Calculated properties

[GGA-PBEsol] Ti6CO2 (P-31m), (10-11) surface: specific surface energy = 2.22 J/m²